Simulation summary

Q: What does PBE give for a two-dimensional (2D) nanosheet of Sc₃Sb₂AsSe₃Te₆ (remark: doubtful: the cell and its end members may not have kept one structure)?
A: The E_mix (reference: ScSbSeTe₂ and ScAsSeTe₂ sheets of the same type) is -0.876 meV/atom.